Calculated properties

According to r2SCAN+rVV10, an MFM capacitor at V = 0 (film: Pca21 Hf<sub>0.5</sub>Zr<sub>0.5</sub>O<sub>2</sub> (001), both electrodes: IrO<sub>2</sub> (100) with O termination) (4 cation planes thick, ordered alloy, rutile IrO2 strained to fit the film, abrupt single-domain model, polarization counted from cubic fluorite, polarity named as it started, at the interface that the polarization points toward) (remark: not checked against measurements; the film distorted out of its phase; the film reconstructed here) has an areal number density of film O to electrode Ir contacts of 7.6 per nm², a minimum O(film)–Ir(electrode) interatomic distance d<sub>min</sub> of 1.89 angstrom, an average O(film)–Ir(electrode) contact distance of 1.99 angstrom, an areal number density of film Hf to electrode O contacts of 5.0 per nm², a minimum Hf(film)–O(electrode) interatomic distance d<sub>min</sub> of 2.08 angstrom and an average Hf(film)–O(electrode) contact distance of 2.17 angstrom.
At the r2SCAN+rVV10 level, a polar tetragonal (P4mm) BaTiO<sub>3</sub>(001) slab between the (001) faces of two short-circuited iridium electrodes (16 cation planes thick, ending in TiO2 below and BaO above, fcc Ir strained to fit the film, abrupt single-domain model, polarized away from the top interface, at the interface that the polarization points toward) (remark: not checked against measurements) shows an areal number density of film O to electrode Ir contacts of 12.7 per nm², a minimum O(film)–Ir(electrode) interatomic distance d<sub>min</sub> of 2.06 angstrom, an average O(film)–Ir(electrode) contact distance of 2.06 angstrom, an areal number density of film Ti to electrode Ir contacts of 25.4 per nm², a minimum Ti(film)–Ir(electrode) interatomic distance d<sub>min</sub> of 2.77 angstrom and an average Ti(film)–Ir(electrode) contact distance of 2.78 angstrom.